First-principles data

With DFT-r2SCAN, we obtain for AsCV₃ (space group #63) a crystal density of 6.65 g/cm³, a ΔE vs. competing phases of 23 meV per atom, an E_coh of 5.50 eV per atom and a DOS at the Fermi level of 0.66 per eV per atom.
With DFT-r2SCAN, we obtain for CaMg7Pd (space group P312) a crystal density of 2.64 g/cm³, a ΔE vs. competing phases of 131 meV per atom, an E_coh of 2.12 eV per atom and a DOS at the Fermi level of 0.43 per eV per atom.
With DFT-r2SCAN, we obtain for 1T-tantalum disulphide (space group #164) a crystal density of 6.64 g/cm³, an E_coh of 5.80 eV per atom and a DOS at the Fermi level of 0.505 per eV per atom. Experiment gives it a density of 7.16 g/cm³ (1s, x-ray). Experiment gives TaS2 (phase not stated) a cohesive energy of 5.87 eV per atom.
Calculations on B₂Hf₂Mo (space group #65) with DFT-r2SCAN yield a crystal density of 11.79 g/cm³, a ΔE vs. competing phases of 77 meV per atom, an E_coh of 6.76 eV per atom and a DOS at the Fermi level of 0.62 per eV per atom.